DFT results

Calculations on the gas-phase dissociation ZnMe(O2CH)⁺ → ZnMe + O2CH⁺ (rearranged) with ωB97M-V//ωB97X-D3(BJ) (remark: not checked against measurements) yield a dissociation energy (T = 0 K) of 2.28 eV.
With ωB97M-V//ωB97X-D3(BJ), we obtain for formation of the CF2⁻ fragment ion from gas-phase C2F3Br⁻ by neutral loss of CFBr (parent molecule: bromotrifluoroethylene) (remark: not checked against measurements) a dissociation energy (T = 0 K) of 3.98 eV.
Calculations on the I⁻ + ZrOI dissociation channel of isolated ZrOI2⁻ with ωB97M-V//ωB97X-D3(BJ) (remark: not checked against measurements) yield a dissociation energy (T = 0 K) of 2.96 eV.
Calculations on the gas-phase dissociation Mo(CF3)F5⁺ (rearranged) → MoF5⁺ + CF3 with ωB97M-V//ωB97X-D3(BJ) (remark: not checked against measurements) yield a dissociation energy (T = 0 K) of 2.91 eV.
With ωB97M-V//ωB97X-D3(BJ), we obtain for the gas-phase dissociation GaH3(NCMe)⁺ → GaH3⁺ (as loosely held pieces) + MeCN (NCMe: acetonitrile) (remark: not checked against measurements) a dissociation energy (T = 0 K) of 2.13 eV.
With ωB97M-V//ωB97X-D3(BJ), we obtain for the gas-phase dissociation RhCp(CO)(PF3)⁻ → RhCp(CO) + PF3⁻ (remark: not checked against measurements; a ground state's spin is unsure) a dissociation energy (T = 0 K) of 3.35 eV.
Calculations on the La + S⁺ dissociation channel of gas-phase LaS⁺ with ωB97M-V//ωB97X-D3(BJ) (remark: not checked against measurements; includes a large, rough spin-orbit shift; an atom's spin-orbit lowering may be too small) yield a dissociation energy (T = 0 K) of 10.56 eV.
Calculations on the gas-phase dissociation InH3(py)⁺ (in loosely held pieces) → InH2(py)⁺ + H (py: pyridine) with ωB97M-V//ωB97X-D3(BJ) (remark: not checked against measurements) yield a dissociation energy (T = 0 K) of 0.91 eV.